- gaseous MoOCl(NEtMe)⁺, doublet, cation of: chloro(ethylmethylamido)oxomolybdenum: ωB97X-D3(BJ) Hirshfeld charge of the molybdenum atom 0.92 e, Hirshfeld charge of the oxygen atom -0.22 e, Hirshfeld charge of the chlorine atom -0.07 e, stockholder (Hirshfeld) charge on the ethyl(methyl)amido ligand 0.36 e, Hirshfeld spin population on the Mo atom 1.07, Hirshfeld spin population on the O atom -0.01
- gas-phase reaction Pd(EtCp)2 → Pd(EtCp) + EtCp: ωB97M(2)//PBE0-D3(BJ) (remark: not checked against measurements; a ground state's spin is unsure) bond-breaking enthalpy at 298 K 266.1 kJ mol⁻¹
- gas-phase dissociation Si(NMe2)2(OEt) → Si(NMe2)(OEt) + NMe2: r²SCAN-D4//ωB97X-D3(BJ) (remark: not checked against measurements) BDE(0 K) 1.90 eV
- adlayer of tmm on Ru(0001), 1.02 nm² cell, tmm: trimethylenemethane: optB88-vdW//rev-vdW-DF2 (remark: a forced packing, past saturation; lies above a mixture of thinner and denser layers in rev-vdW-DF2) integral formation energy per adsorbate at 4.9 nm⁻², CH4(g)/H2(g) references 3.76 eV
- acetylacetone (enol) adsorbed on bare monoclinic HfO2(001), coverage 0.95 per nm², reacted: split into C5H7O2 (on Hf) and H (on O), 1 O-H bond opened: ωB97M-V//r²SCAN+rVV10 (remark: the surface is metastable, as it has a lower form; other products may be lower) reaction energy for chemisorption from the gas, with reaction at the surface (negative = exothermic) -4.28 eV
- the reaction Ni(CH3N(CH3)CHCH(CH3)O)* → Ni* + CH3N(CH3)CHCH(CH3)O* on Ni/Si-terminated NiSi(111): RPBE//rev-vdW-DF2 activation energy from the adsorbed reactant 0.75 eV
- bare anatase TiO2(101), etch step Cl2(g) → Cl (on 1 O) + Cl (on 1 Ti) (Cl2 breaking its Cl-Cl bond), 1.16 nm² cell: transition-state theory on ωB97M-V//r²SCAN+rVV10 (remark: not checked against measurements) log10 of the rate per vacant site in s⁻¹ for barrier crossing from the gas phase, 1 Torr and 25 °C -9.3, log10 of the rate per vacant site in s⁻¹ for barrier crossing from the gas phase, 1 Torr and 250 °C -4.3, log10 of the rate per vacant site in s⁻¹ for barrier crossing from the gas phase, 1 Torr and 600 °C -1.5, common logarithm of the elementary-step rate constant in s⁻¹ at 25 °C, referenced to the adsorbed state -6.2, common logarithm of the elementary-step rate constant in s⁻¹ at 250 °C, referenced to the adsorbed state 1.5, common logarithm of the elementary-step rate constant in s⁻¹ at 600 °C, referenced to the adsorbed state 5.7
- α-quartz silicon(IV) oxide, N–P complex (N(O)–P(Si)), -1 charge state, S = 1/2, symmetry close to C1: PBEsol on HSE06 geometries (remark: this charge is never the stable one) combined contribution of all nitrogen atoms to the net spin magnetisation 0.05 electrons, combined contribution of all oxygen atoms to the net spin magnetisation 0.47 electrons, combined contribution of all phosphorus atoms to the net spin magnetisation 0.45 electrons, combined contribution of all silicon atoms to the net spin magnetisation 0.03 electrons
- electron-impact ion-pair formation from gas-phase InCl2(OCH2CF3) yielding InCl2⁻ and rearranged OCH2CF3⁺: PBE0-D3(BJ)//ωB97X-D3(BJ) (remark: not checked against measurements) 0 K thermochemical threshold energy 7.63 eV
- α-aluminum(III) oxide, Nb-for-Al substitution, defect charge of +2: GGA-PBEsol Nb self-force constant along the softest principal axis 29.1 eV/Å², on-site force constant of Nb along the intermediate principal axis 37.7 eV/Å², largest eigenvalue of the on-site force-constant matrix of Nb 37.7 eV/Å²
- the aqueous equilibrium [BaF(H2O)7]⁺ + H2O ⇌ [BaF(OH)(H2O)7] + H⁺: LC-ωPBE-D3(BJ)/SMD//B3LYP-D4 with no outer waters and a literature proton hydration energy (remark: the same calculation in ωB97M-V/SMD missed its lab check; the method's mean absolute error on like measurements is 4.1 log units) pK_a at 25 °C 22.4
- Li2AgSn2 (space group I41/amd), r2SCAN structure: r²SCAN resistivity–mean free path product for transport along a, constant-λ approximation 19.6 ×10⁻¹⁶ Ω m², ρλ along the c axis at constant λ 29.7 ×10⁻¹⁶ Ω m², ρλ product (constant mean free path, from the direction-averaged conductivity) 22.1 ×10⁻¹⁶ Ω m²